Calculated properties

## La3FeO6 [Cmc2_1]
r²SCAN results
shear modulus G: 46 GPa
modulus of elasticity in tension: 124 GPa

## Mg3Pd4Si [P4/mmm]
r²SCAN+rVV10 results
total magnetic moment per atom: 0.00 μB per atom

## Fe3Ni4Al [I4/mmm]
r²SCAN results
elongation ratio of the Wulff shape: 1
ECS flatness: 1.01
average surface energy γ_avg of the Wulff particle: 2.20 J/m²
energy of formation for a particle 5 nanometres in size: -0.010 eV per atom
degree of sphericity of the equilibrium crystal habit: 0.94

## Te17Se12 [P1]
G0W0@r²SCAN (with r²SCAN's spin-orbit coupling added) results
computed smallest direct gap from G0W0 with spin-orbit coupling: 1.01 eV
lowest direct bandgap relative to the fundamental bandgap (one-shot GW with spin-orbit interaction): 0.05 eV

## CuTaO3 [C2/m], (110) surface
the study of adsorption in HSE06+D4 (starting from r²SCAN's structures) results
energy of adsorption of CO from the D4-corrected HSE06 hybrid functional: -0.54 eV

## Ga3Re(NO2)4(NO3)16 [P1]
r²SCAN+rVV10 results
heat of formation: -0.43 eV per atom

## Co5Ga [C2/m], double counting: fixed, kelvin: 300
r²SCAN+DMFT at 300 K with a fixed double counting, paramagnetic results
PM-state E_gap (DMFT): 0.0 eV
maximum persistent local moment μ_loc (one Cartesian component, paramagnetic DMFT): 0.38 μ_B
largest DMFT instantaneous local moment m_inst along the spin quantisation axis: 1.53 μ_B

## spinel CdFe2O4
r²SCAN+U results
K0: 170 GPa

## LiBeP [P4/nmm]
r²SCAN results
ρ: 1.99 g cm⁻³
atomisation energy per atom: 3.59 eV per atom
expt.: density 1.98 g/cm³ (anti-PbFCl type)

## Pa15VN16 [Im-3m], no spin
r²SCAN results
heat of formation: -1.70 eV per atom

## Ca3Zr4V(AsO4)8 [Fmm2]
B3LYP results
heat of formation: -2.26 eV per atom

## antiperovskite La3AlN [Pm-3m]
r²SCAN results
elongation ratio of the Wulff shape: 1
ECS flatness: 1
dominant facet family's share of the equilibrium crystal shape (ECS) area: 43 %
average surface energy γ_avg of the Wulff particle: 0.941 J/m²
energy of formation for a particle 5 nanometres in size: -0.688 eV per atom
degree of sphericity of the equilibrium crystal habit: 0.95